At the RPBE ΔSCF on r²SCAN+rVV10 geometries level, bare cubic TaN(100), distorted (remark: its lab check passed, but had no case like this; the thin slab distorts; the surface is metastable, as it has a lower form; its calibration, in a metal, may not carry over) shows a Ta 4f7/2 XPS peak position in the bulk (interior line, binding energy from the Fermi level, calibrated to one measured peak) of 23.92 eV.
According to r²SCAN, ferroelectric Pca21-phase Hf0.75Zr0.25O2 with uncompensated V_O (6.25% of O sites) (stress-free, one quasi-random Hf24Zr8O60 cell, single domain, axis 1 the long one and 3 along the polarization as counted from fluorite) (remark: not checked against measurements) has a d33 piezoelectric coefficient of -3.4 pm/V, a d31 piezoelectric coefficient of -2.0 pm/V, a d32 piezoelectric coefficient of -1.8 pm/V, a d15 piezoelectric coefficient of -1.7 pm/V, a d24 piezoelectric coefficient of 6.9 pm/V and a thin-film piezoelectric coefficient d33,f along c, substrate-clamped of -4.64 pm/V.
According to r²SCAN+rVV10, the Ru monomer on Co(0001) with a quarter of the first-layer atoms replaced by Ta (remark: this method missed its lab check on metal adatoms; the added element's arrangement is assumed) has an Eb of the adatom relative to the free atom (negative = bound) of -5.584 eV.
At the RPBE ΔSCF on r²SCAN+rVV10 geometries level, a surface Ru atom (bonded to H and 9 Ru, and to C of the adsorbate; level with the adsorbate-free surface's top heavy atom; one of 2 alike) beside the adsorbed product of the step Et* → CH2=CH2* + H* (earlier: Et is adsorbed alone) on bare Ru(0001) (coverage 0.99 per nm²) (remark: the product may have lower forms) shows a Ru 3d5/2 core-level binding energy (CLBE, Fermi-level reference, aligned to one measured peak) of 279.78 eV and a Ru 3d5/2 chemical shift referenced to the substrate's own Ru 3d5/2 line of -0.22 eV.
At the r²SCAN + T-matrix and Boltzmann transport level, a Co atom occupying a B lattice site in c-boron arsenide (charge -1, 3 unpaired electrons, no free-carrier scattering, 1e20 defects/cm³) (remark: this method missed its lab check on dopants that give free carriers; leaves out scattering by the defect's spin or reorientation) shows an avg. phonon-defect scattering rate (ΔM only, f = 1.5 THz) of 0.10 ns⁻¹, an avg. phonon-defect scattering rate (ΔM only, f = 2 THz) of 0.37 ns⁻¹, an avg. phonon-defect scattering rate (ΔM only, f = 3 THz) of 2.9 ns⁻¹, an avg. phonon-defect scattering rate (ΔM only, f = 4 THz) of 20 ns⁻¹, an avg. phonon-defect scattering rate (ΔM only, f = 6 THz) of 18 ns⁻¹ and an avg. phonon-defect scattering rate (ΔM only, f = 8 THz) of 8.6 ns⁻¹.
According to ωB97M-V//PBE0-D3(BJ), the gas-phase reaction HfCl3(NiPr2) → HfCl3(NHiPr) + propene (remark: not checked against measurements) has a one-step enthalpy of the transition state relative to the reactants at 298 K of 283.5 kJ mol⁻¹, a one-step free-energy barrier, ΔG‡, at T = 298 K and p = 1 bar of 278 kJ mol⁻¹, a one-step free-energy barrier, ΔG‡, at T = 500 K and p = 1 bar of 275 kJ mol⁻¹ and a one-step free-energy barrier, ΔG‡, at T = 700 K and p = 1 bar of 272 kJ mol⁻¹.
According to LAK on r²SCAN geometries, an O atom (bonded to 2 In and 2 Zn; 3.60 Å from the defect) at an O vacancy (charge 0; the missing O was bonded to 3 In; nearest metals In at 1.3 Å, In at 2.2 Å, In at 3.0 Å, Zn at 3.3 Å and In at 3.3 Å) in amorphous In-Ga-Zn oxide (In:Ga:Zn = 5:1:6) (remark: such values missed their lab check; a learned potential made the glass; includes a lasting rearrangement of the glass) has a ¹⁷O quadrupole coupling constant (C_Q) of -1.10 MHz.
At the ωB97M-V//PBE0-D3(BJ) level, the gas-phase reaction GeH3(NEt2) → GeH3 + NEt2 (remark: not checked against measurements) shows a bond dissociation energy at 298 K (as an enthalpy) of 285.3 kJ mol⁻¹, a free energy change ΔG for the reaction at 298 K, 1 bar of 235 kJ mol⁻¹, a free energy change ΔG for the reaction at 500 K, 1 bar of 200 kJ mol⁻¹ and a free energy change ΔG for the reaction at 700 K, 1 bar of 166 kJ mol⁻¹.
At the r²SCAN level, a Zn atom (bonded to 5 O; 3.36 Å from the defect) at an O vacancy holding one H (charge -1; as H on metal; the missing O was bonded to 3 Ga; nearest metals Ga at 1.4 Å, In at 2.1 Å, Zn at 2.4 Å, Ga at 3.3 Å and Ga at 3.4 Å) in amorphous In-Ga-Zn oxide (In:Ga:Zn = 1:3:2) (remark: such values missed their lab check; a learned potential made the glass; metals trap two of the electrons, and in HSE06 such forms are almost never as stable as charge +1) shows a ⁶⁷Zn quadrupolar coupling constant C_Q of -11.0 MHz and an asymmetry parameter η of the electric field gradient tensor of 0.84.
At the RPBE level, S in place of Ni at the NiAl(110) / TaN(0001) (WC-type, Ta-terminated) coincidence interface (one solute atom per 1.51 nm², matched at 13:20 surface cells, rotated by 16.1°, TaN strained by 1.5% and -0.6%) (remark: not checked against measurements; an idealized interface, with no sites tried inside the TaN) shows an impurity segregation energy at the most favourable site with respect to a substitutional lattice site in bulk NiAl (negative = exothermic) of -1.92 eV.
At the r²SCAN level, N on O's site next to a vacancy of O in monoclinic ZrO2 (space group P21/c) (charge -1, on the O site with 4 Zr at 2.15 to 2.27 Å) shows a Bader charge of one Zr atom 2.9 Å from the defect center (higher value of the 2 types at that distance) of 2.60 e, a mean QTAIM charge q(O) of 2 atoms 3.0 Å from the centre of the defect of -1.36 e, an O Bader charge (one atom, 3.1 Å from the defect center) of -1.35 e, a q_Bader(Zr) for one atom 3.3 Å from the defect center (lower of 2 distinct values at this distance) of 2.49 e, a Bader charge of one Zr atom 3.3 Å from the defect center (higher value of the 2 types at that distance) of 2.62 e and an O Bader charge (one atom, 3.3 Å from the defect center) of -1.31 e.
According to ωB97M-V//ωB97X-D3(BJ), O-atom loss on electron ionization of gaseous MnO2F (products: MnOF⁺ + O + 2 e⁻) (remark: not checked against measurements; unsure, as CCSD(T) disagrees; a ground state's spin is unsure; spin-contaminated) has a thermodynamic energy threshold E_thr at 0 K of 13.57 eV.
At the LAK ΔSCF on r²SCAN geometries level, a Ga atom (neighbours O at 1.86, 1.90, 1.94 and 2.10 Å; H at 1.67 Å; nearest metal Ga at 2.99 Å; 1.67 Å from the defect) at an O vacancy holding two H (charge +2; as one H on metal and a hydroxyl; the missing O was bonded to 1 In and 2 Ga; nearest metals Ga at 1.6 Å, Ga at 2.0 Å, In at 2.6 Å, Ga at 3.2 Å and Ga at 3.3 Å) in a-InGaZnO (In:Ga:Zn = 1:4:1) (remark: not checked against measurements; a learned potential made the glass; without the cell's charged background, about 0.2 eV higher per unit of positive charge) shows a ΔBE(Ga 2p) relative to the Ga mean in the defect-free film of 0.00 eV.
At the scalar-relativistic CCSD(T) level, a two-atom system of uncharged Y and Ru in free space (lowest electronic state found, relative to the separate atoms) (remark: not checked against measurements) shows an interaction energy at a separation of 1 Å of 183.0 eV, an interaction energy at a separation of 1.1 Å of 109.4 eV, an interaction energy at a separation of 1.2 Å of 64.98 eV, an interaction energy at a separation of 1.3 Å of 37.57 eV, an interaction energy at a separation of 1.4 Å of 20.47 eV and an interaction energy at a separation of 1.5 Å of 9.879 eV.
According to ωB97M-V/SMD//B3LYP-D4, the aqueous reaction CH3C(O)OOH + H16Si10 (SMILES [SiH2]1[SiH]2[SiH2][SiH]3[SiH2][SiH]1[SiH2][SiH]([SiH2]2)[SiH2]3) → CH3COOH + H16OSi10 (SMILES O1[SiH2][SiH]2[SiH2][SiH]3[SiH2][SiH]1[SiH2][SiH]([SiH2]2)[SiH2]3) (undissociated molecules at 1 mol/L in pure water, no explicit solvent) (remark: checked against only a few measurements) has a reaction free energy at 25 °C of -466.8 kJ mol⁻¹ and a change in electronic energy on reaction of -472.1 kJ mol⁻¹.
According to r²SCAN+rVV10//rev-vdW-DF2, the reaction MoF6(g) + 7 SiH3Cl(g) → MoSi2(s) + 3/2 SiF4(g) + 7/2 SiCl2(g) + 21/2 H2(g) (remark: this method missed its lab check, putting depositions too far uphill) has an E_elec(products) − E_elec(reactants) of -2.77 eV, a Gibbs free energy change at 200 °C for gaseous reactants and products each at 1 bar of -7.29 eV, a Gibbs free energy change at 300 °C for gaseous reactants and products each at 1 bar of -8.12 eV and a Gibbs free energy change at 400 °C for gaseous reactants and products each at 1 bar of -8.97 eV.
According to r²SCAN, interstitial Cu atom at an edge-type threading dislocation (a-type) in GaN (gallium(III) nitride) (space group P6_3mc) (Burgers vector 1/3⟨11-20⟩, line along [0001], glide plane (1-100), core structure: 5/7 ring, one defect per 10.4 Å of line) has a Cu nearest-neighbour distance at the dislocation core (q = +1) of 1.94 Å, a net atomic charge of Cu at the dislocation core from Löwdin population analysis, charge state +1 of 0.93 e, a distance of the lowest-energy site from the dislocation core centre, charge state +1 of 0.5 Å and a ΔV/V (Voronoi) of its most favorable site in the clean core (q = +1) of 4.8 %.
At the RPBE on rescaled r²SCAN geometries level, interstitial H in Ti2AlN (space group P6_3/mmc) (under 1 bar of H2, if no compound forms) (remark: not checked against measurements) shows a log₁₀ ceq (dissolved H atoms per host atom, T = 100 °C) of -7.0, a log₁₀ ceq (dissolved H atoms per host atom, T = 400 °C) of -5.4 and a log₁₀ ceq (dissolved H atoms per host atom, T = 800 °C) of -4.7.
According to RPBE//rev-vdW-DF2, the reaction PH2* → PH* + H* on Si-terminated PtSi(011) (axes b < a < c) (remark: the barrier may be too low, as DFT didn't follow the whole path) has an intrinsic activation energy of the surface step, from the adsorbed reactant of 0.99 eV.
At the r²SCAN with semicore states level, an O atom (bonded to 2 In and 1 Ga at 1.84 to 2.15 Å) (the higher in coupling of 2 such) in a-InGaZnO (In:Ga:Zn = 3:1:1) (defect-free, quenched sample 2) (remark: such values missed their lab check; a learned potential made the glass) shows a ¹⁷O quadrupole coupling constant (C_Q) of 4.18 MHz.
According to ωB97M(2)//PBE0-D3(BJ), the gas-phase reaction HfCl4(CO) → HfCl4 + CO (remark: not checked against measurements) has a bond dissociation energy at 298 K (as an enthalpy) of 23.4 kJ mol⁻¹.
At the r²SCAN level, P on O's site at the I2 stacking fault on (0001) in ZnO (space group P63mc) (charge -1) (remark: not checked against measurements) shows a dopant segregation energy at the site closest to the fault plane, taken from the side of the polar fault with the lower dopant energy, negative values meaning segregation is favored of -0.049 eV.
According to PBEsol ΔSCF on r²SCAN+rVV10 geometries, a surface Rh atom (bonded to 9 Rh, and to N of the adsorbate; 0.1 Å above the adsorbate-free surface's top heavy atom) beside intact adsorbed aniline on Rh(111) (clean surface) (coverage 1.01 per nm²) (remark: its lab check passed, but had no case like this) has a Rh 3d5/2 core-level binding energy (CLBE, Fermi-level reference, aligned to one measured peak) of 307.08 eV and a Rh 3d5/2 chemical shift referenced to the substrate's own Rh 3d5/2 line of -0.14 eV.
According to CCSD(T)//ωB97X-D3(BJ), electron-impact ion-pair formation from gas-phase AsHF giving AsH⁺ and F⁻ (remark: not checked against measurements) has a thermodynamic energy threshold E_thr at 0 K of 10.38 eV.